Q: What does the mean of r²SCAN and BEEF-vdW give for O_ads on Os(0001) (O2 dose 30 L, dosing temperature 200 K)?
A: The differential adsorption energy of atomic oxygen at the coverage reached is -1.77 eV and the mean Ead of atomic oxygen is -2.13 eV.

Q: What does the mean of r²SCAN and BEEF-vdW give for O_ads on Mo(110) (O2 dose 1000 L, dosing temperature 250 K)?
A: The differential adsorption energy of atomic oxygen at the coverage reached is -3.22 eV and the mean Ead of atomic oxygen is -3.78 eV.

Q: What does the mean of r²SCAN and BEEF-vdW give for O_ads on W(110) (O2 dose 30 L, dosing temperature 400 K)?
A: The differential adsorption energy of atomic oxygen at the coverage reached is -3.76 eV and the mean Ead of atomic oxygen is -3.95 eV.

Q: What does the mean of r²SCAN and BEEF-vdW give for O_ads on Nb(110) (O2 dose 3 L, dosing temperature 350 K)?
A: The differential adsorption energy of atomic oxygen at the coverage reached is -4.75 eV and the mean Ead of atomic oxygen is -4.79 eV.

Task: estimate the the mean of r²SCAN and BEEF-vdW result for oxygen adsorbed on a single atomic layer of platinum on iridium (111) after a dose of 10 langmuir of O2 at 450 kelvin.
Answer: differential adsorption energy of atomic oxygen at the coverage reached -0.64 eV and mean Ead of atomic oxygen -0.57 eV

Task: estimate the the mean of r²SCAN and BEEF-vdW result for oxygen on a monolayer of Pd on Pt(111), after 1 L of O2 at 700 K (remark: a saddle wasn't confirmed).
Answer: differential adsorption energy of atomic oxygen at the coverage reached -1.26 eV and mean Ead of atomic oxygen -1.25 eV

Q: What does BEEF-vdW (VASP) give for oxygen adsorbed on a single atomic layer of platinum on ruthenium (0001) after a dose of 100 langmuir of O2 at 300 kelvin?
A: The differential adsorption energy of atomic oxygen at the coverage reached is -0.30 eV and the mean Ead of atomic oxygen is -0.25 eV.

Task: estimate the r²SCAN (VASP, hop ceiling: 0.3) result for oxygen adsorbed on a single atomic layer of rhodium on iridium (111) after a dose of 255 langmuir of O2 at 200 kelvin.
Answer: differential adsorption energy of atomic oxygen at the coverage reached -1.69 eV and mean Ead of atomic oxygen -1.87 eV